Calculated properties

compound & system & functional & net unpaired spin on all antimony atoms combined [electrons] & net unpaired spin on all silicon atoms combined [electrons] \\
\hline
elemental silicon & Si–Sb complex (Si$_\text{i}$–Sb$_\text{Si}$), charge state 0, total spin 1/2, point group approx. Cs & DD-PBE0 on HSE06 geometries & 0.37 & 0.63 \\